DFT results

I₅Li₃Tl₂ (C2/m, monoclinic)
functional: HSE06 hybrid DFT
theoretical band gap: 3.70 eV